Calculated properties

HSE06@PBE gives the (010) surface of Ga2AlAs3 (space group Imm2) (6.1 Å film) an electron affinity of 4.6 eV.